Computed values

A Zn atom (bonded to 4 O; 3.75 Å from the defect) at an O vacancy holding one H (charge +1; as H on metal; the missing O was bonded to 1 In, 1 Ga and 1 Zn; nearest metals Ga at 1.7 Å, Zn at 2.1 Å, In at 2.3 Å, Zn at 2.8 Å and Zn at 3.0 Å) in amorphous InGaZnO4 was studied in r²SCAN (remark: not checked against measurements; a learned potential made the glass; without the cell's charged background, about 0.2 eV higher per unit of positive charge; with the core hole its sign may differ), where its initial-state Zn 1s binding-energy shift (relative to its element's mean in the defect-free film) equals 0.30 eV and its initial-state Zn 1s binding-energy shift (relative to the same atom without the defect) equals 0.08 eV.